{"formula": "Mo on Ir's site in amorphous Ir45Ta55", "case": "mean over sites", "xc": "RPBE on r2SCAN geometries", "remark": "not checked against measurements; a learned potential made the glass; some hops end in hardly any well; only 2 sites gave a value; sites were chosen for an easy hop of the host's atom", "Em into a neighbouring V_Ir [eV]": 0.69}